Computed values

* IrTb6Se5 (space group C2/m): r²SCAN K0 66 GPa
* NaYVWO6 (space group P21), gap: own, wavelength: 589, thickness: 30: r2SCAN+U computed absorption onset relative to the band gap 0.17 eV, computed EP at the smallest direct gap 0.05 eV, refractive index at 589 nm 0.53, birefringence at 589 nm 0.233
* ZnPtSc2 (space group Fm-3m), spin-orbit: if heavy: the bands' velocities (r2SCAN, with PBEsol's spin-orbit correction) r2SCAN plasma frequency 4.14 eV
* HfCd2O4 (space group Pnma): r²SCAN computed EP at the smallest direct gap 0.00 eV